Calculated properties

AuAl [P2_1/m], Au self-interstitial (Au(i)), lowest-energy non-dumbbell interstitial found, in an open site, β = 92° by PBEsol + dilute-defect thermodynamics (remark: not checked against measurements) => apparent defect formation energy at 300 °C, stoichiometric composition 1.65 eV, E_f^eff (300 °C, 0.2 at.% excess Al) 2.13 eV, E_f^eff (300 °C, 0.2 at.% excess Au) 1.17 eV
Al5W [P6322], W on Al's site, site of multiplicity 6 and symmetry .2. by RPBE + dilute-defect thermodynamics (remark: not checked against measurements) => apparent defect formation energy at 300 °C, stoichiometric composition 2.00 eV, E_f^eff (300 °C, 0.2 at.% excess Al) 3.29 eV, E_f^eff (300 °C, 0.2 at.% excess W) 0.34 eV
RuAl [Pm-3m], Al-on-Ru antisite defect (Al(Ru)) by RPBE + dilute-defect thermodynamics (remark: not checked against measurements; uses lower magnetic states in which it wasn't relaxed) => apparent defect formation energy at 300 °C, stoichiometric composition 1.06 eV, E_f^eff (300 °C, 0.2 at.% excess Al) 0.00 eV, E_f^eff (300 °C, 0.2 at.% excess Ru) 2.11 eV
ZrSi [Cmcm], Zr substituting for Si and paired with an Si self-interstitial, most stable of the geometries considered by PBEsol + dilute-defect thermodynamics (remark: not checked against measurements) => apparent defect formation energy at 300 °C, stoichiometric composition 8.00 eV, E_f^eff (300 °C, 0.2 at.% excess Si) 9.48 eV, E_f^eff (300 °C, 0.2 at.% excess Zr) 5.56 eV
Re2Al [I4/mmm], Al self-interstitial (Al(i)), interstitial void site, not a split interstitial, lowest-energy configuration found by RPBE + dilute-defect thermodynamics (remark: not checked against measurements) => apparent defect formation energy at 300 °C, stoichiometric composition 7.04 eV, E_f^eff (300 °C, 0.2 at.% excess Al) 6.16 eV, E_f^eff (300 °C, 0.2 at.% excess Re) 7.93 eV
PdAl [P2_13], Pd self-interstitial (Pd(i)), interstitial void site, not a split interstitial, lowest-energy configuration found by PBEsol + dilute-defect thermodynamics (remark: not checked against measurements) => apparent defect formation energy at 300 °C, stoichiometric composition 3.49 eV, E_f^eff (300 °C, 0.2 at.% excess Al) 4.28 eV, E_f^eff (300 °C, 0.2 at.% excess Pd) 2.69 eV
Al3Zr [Pm-3m], Al self-interstitial (Al(i)), Al-Al split interstitial at an Al site, axis close to ⟨001⟩ by r2SCAN + dilute-defect thermodynamics (remark: not checked against measurements) => apparent defect formation energy at 300 °C, stoichiometric composition 3.38 eV, E_f^eff (300 °C, 0.2 at.% excess Al) 3.16 eV, E_f^eff (300 °C, 0.2 at.% excess Zr) 3.65 eV
Ni2Al3 [P-3m1], Ni self-interstitial (Ni(i)), interstitial void site, not a split interstitial, lowest-energy configuration found by r2SCAN + dilute-defect thermodynamics (remark: not checked against measurements) => apparent defect formation energy at 300 °C, stoichiometric composition 0.57 eV, E_f^eff (300 °C, 0.2 at.% excess Al) 0.91 eV, E_f^eff (300 °C, 0.2 at.% excess Ni) 0.00 eV
ZrAl [Cmcm], Al vacancy by PBEsol + dilute-defect thermodynamics (remark: the same calculation in r2SCAN missed its lab check on diffusion in compounds) => apparent defect formation energy at 300 °C, stoichiometric composition 2.18 eV, E_f^eff (300 °C, 0.2 at.% excess Al) 2.76 eV, E_f^eff (300 °C, 0.2 at.% excess Zr) 1.60 eV
Os2Al3 [I4/mmm], Os substituting for Al and paired with an Al self-interstitial, most stable of the geometries considered by r2SCAN + dilute-defect thermodynamics (remark: not checked against measurements; uses lower magnetic states in which it wasn't relaxed) => apparent defect formation energy at 300 °C, stoichiometric composition 6.70 eV, E_f^eff (300 °C, 0.2 at.% excess Al) 7.50 eV, E_f^eff (300 °C, 0.2 at.% excess Os) 5.90 eV
NiAl [Pm-3m], vacant Al site (Va(Al)) by RPBE + dilute-defect thermodynamics (remark: the same calculation in r2SCAN missed its lab check on diffusion in compounds) => apparent defect formation energy at 300 °C, stoichiometric composition 1.54 eV, E_f^eff (300 °C, 0.2 at.% excess Al) 2.16 eV, E_f^eff (300 °C, 0.2 at.% excess Ni) 1.24 eV
Zr3Al [Pm-3m], Al self-interstitial (Al(i)), interstitial void site, not a split interstitial, lowest-energy configuration found by RPBE + dilute-defect thermodynamics (remark: not checked against measurements) => apparent defect formation energy at 300 °C, stoichiometric composition 3.68 eV, E_f^eff (300 °C, 0.2 at.% excess Al) 3.09 eV, E_f^eff (300 °C, 0.2 at.% excess Zr) 4.28 eV